[Boltzmann equation in PET-MAD, on a structure that the potential relaxed and DFT didn't] Li1 Nb1 O2 in R3m, No. 160, temperature: 300: relative coherence contribution to the lattice thermal conductivity at 300 K (BTE, machine-learned potential) = 1.09 %, Γ_4ph/Γ_total of heat-carrying modes (300 K, BTE, ML potential) = 19.1 %, Λ at κ_cum/κ_L = 0.5 (MLP-based phonon BTE, 300 K) = 21.7 nm, κ_L along a at 300 K (MLIP, BTE) = 20.29 W/mK, b-axis lattice thermal conductivity at 300 K (machine-learned interatomic potential, phonon BTE) = 20.29 W/mK, phonon thermal conductivity along the c axis at 300 K from the BTE with an ML potential = 5.20 W/mK